Computed values

crystal & space group & method & result \\
\hline
FrSbS$_{2}$ & C2/c & r²SCAN+rVV10 & distance to the next valence band 0.28 eV \\
Ta2CrFe & Cmcm & r2SCAN & states at the Fermi level 0.88 per eV per atom \\
Pb$_{2}$Pd$_{3}$As & Cmc2$_{1}$ & r2SCAN & plasma frequency 3.51 eV; rms Fermi velocity 5.67 ×10⁵ m/s; resistivity times mean free path 24.4 ×10⁻¹⁶ Ω m²; lowest plasma frequency 3.29 eV; highest plasma frequency 3.66 eV; resistivity times mean free path along best axis 23.1 ×10⁻¹⁶ Ω m² \\
In$_{2}$Sr$_{3}$Ba$_{2}$ & C2/m & r2SCAN & nearest neighbours (Sr–In) 3.52 Å; nearest neighbours (Ba–In) 3.65 Å \\
Cr$_{2}$BaRb$_{2}$O$_{8}$ & R$\bar{3}$m & r2SCAN & field gradient Vzz (Rb) -2.29 ×10²¹ V/m²; field gradient's asymmetry (Rb) 0.00; quadrupole coupling size (Rb) 7.41 MHz; highest NQR line (Rb) 3.70 MHz; field gradient Vzz (Ba) -18.6 ×10²¹ V/m²; field gradient's asymmetry (Ba) 0.00 \\
In$_{2}$Ba$_{3}$GeSi & Imm2 & r2SCAN & absorption of a small sphere in water (400 to 700 nm) 13 μm²/μm³; absorption of a small sphere in water (700 to 1350 nm) 4.5 μm²/μm³ \\
C$_{14}$H$_{8}$N$_{2}$O$_{4}$ & Pc & r²SCAN+rVV10 & electron density of states mass 8.3 m_e; effective density of conduction states at 300 K 6e+20 per cm³; distance to the next conduction band 0.00 eV; hole mass 3.0 m_e; hole density of states mass 7.0 m_e; effective density of valence states at 300 K 4.7e+20 per cm³ \\
VTaSi & P$\bar{6}$2m & r2SCAN & permittivity at 633 nm (ε1) 5.6; permittivity at 633 nm (ε2) 34 \\
Hf$_{15}$BaO$_{31}$ & P1 & r2SCAN & field gradient Vzz (Ba) 32.1 ×10²¹ V/m²; field gradient's asymmetry (Ba) 0.77; quadrupole coupling size (Ba) 183 MHz; highest NQR line (Ba) 100 MHz \\
Y8P3OSe4 & R-3m & r2SCAN & mean Bader basin volume (Y) 15.6 Å³; mean Bader basin volume (P) 29.6 Å³; mean Bader basin volume (O) 17.6 Å³; mean Bader basin volume (Se) 31.5 Å³ \\
LiTlRhF6 & Cmm2 & r2SCAN & mean Bader basin volume (Li) 3.5 Å³; mean Bader basin volume (Tl) 21.7 Å³; mean Bader basin volume (Rh) 12.1 Å³; mean Bader basin volume (F) 15.0 Å³ \\
Pa(SO4)2F & P-3m1 & r2SCAN & electrons per atom (filled shells, Pa 6d) 1.5; band centre from the valence band top (filled shells, Pa 6d) -5.53 eV; electrons per atom (filled shells, Pa 5f) 1.4; band centre from the valence band top (filled shells, Pa 5f) -3.13 eV; electrons per atom (filled shells, S 3p) 1.2; band centre from the valence band top (filled shells, S 3p) -6.17 eV \\